Simulation summary

Crystal & Symmetry & Method & Result \\
\hline
Sr2CaMg3 & P4/mmm & r2SCAN & interband contribution to ε2 at 0.5 eV 36; interband contribution to ε2 at 0.75 eV 14; interband contribution to ε2 at 1 eV 12; interband contribution to ε2 at 1.25 eV 8.8; interband contribution to ε2 at 1.5 eV 8.5; interband contribution to ε2 at 2 eV 11 \\
orthorhombic CuMo3O10·H2O & Pnma, No. 62 & r2SCAN+U & ΔHf -1.60 eV atom⁻¹ \\